Calculated properties

[r2SCAN+rVV10] otherwise H-covered Si(111), reaction NH3(g) → NH2* + H* (dissociative adsorption) at two neighbouring top atoms (bare Si and bare Si), 1.15 nm² cell (remark: this method missed its lab check on barriers): activation barrier (from the adsorbed state) = 0.44 eV, transition-state energy (relative to the separated reactants) = -0.98 eV, reverse barrier = 1.57 eV
[r2SCAN+rVV10] SiO2 (amorphous, dried, strained exposed Si, 1.4 free OH/nm²), reaction GeCl4 → GeCl3* + Cl* (opening one of the surface's Si-O bonds), cell footprint 1.45 nm² (remark: this method missed its lab check on barriers; one patch of a glass that a learned potential made; the slab has a lower form): activation barrier (from the adsorbed state) = 0.47 eV, transition-state energy (relative to the separated reactants) = -0.10 eV